Calculated properties

We ran a mean-field microkinetic model on rev-vdW-DF2 (worse than guessing on published processes) on thermal ALD of Mo3Si on Si-terminated Mo3Si(110) from MoH2Cp2, then SiH2Cl2 (doses: 10 Pa for 2 s then 100 Pa for 10 s, with 5 s purges) (remark: this model missed its lab check; growth from the precursor alone may be false; the model has no sink for the precursor's carbon, so any that stays limits growth; some by-products' volatility is assumed; no growth of Mo3Si, with solid SiC favoured; that may be false, as this functional puts deposition too far uphill) and found that its net Mo growth per cycle at 100 °C is 0.00 atoms/nm², its net Si growth per cycle at 100 °C is 0.00 atoms/nm², its net Mo growth per cycle at 400 °C is 0.00 atoms/nm² and its net Si growth per cycle at 400 °C is 0.00 atoms/nm².
We ran a mean-field microkinetic model on optB88-vdW//rev-vdW-DF2 (worse than guessing on published processes) on thermal ALD Mo on Mo(110), pulse sequence Mo(C6H6)(CO)3 → O2 → NH3 (doses: 10 Pa for 2 s then 100 Pa for 10 s then 100 Pa for 10 s, with 5 s purges) (remark: this model missed its lab check; the model has no sink for the precursor's carbon, so any that stays limits growth; saturation is unsure, as dense layers rebuild the surface; unlimited, CVD-like growth from an endless supply of gas, with solid C favoured; the precursor alone deposits more if its residues can form a compound) and found that its net Mo growth per cycle at 400 °C is 36 atoms/nm².
When thermal ALD of MoSi2 on Si-terminated tetragonal MoSi2(112) from Mo((CH3)3CN)2(N(CH3)2)2, then SiHCl3, then H2 (doses: 10 Pa for 2 s then 100 Pa for 10 s then 100 Pa for 10 s, with 5 s purges) is calculated with a mean-field microkinetic model on optB88-vdW//rev-vdW-DF2 (worse than guessing on published processes) (remark: this model missed its lab check; growth from the precursor alone may be false; the model has no sink for the precursor's carbon, so any that stays limits growth; some by-products' volatility is assumed; saturation is unsure, as dense layers rebuild the surface; no growth of MoSi2, with solid Si3N4 favoured; that may be false, as this functional puts deposition too far uphill; not yet steady), the net Mo growth per cycle at 300 °C is 0.0091 atoms/nm² and the net Si growth per cycle at 300 °C is 0.0065 atoms/nm².